Computed values

substitutional Hf on the Ni site in amorphous Ni50Zr50 (averaged over sites) was studied in RPBE on r2SCAN geometries (remark: not checked against measurements; a learned potential made the glass; only 1 site gave a value; sites were chosen for an easy hop of the host's atom), where its activation barrier for a jump into an adjacent vacant Ni site equals 0.08 eV.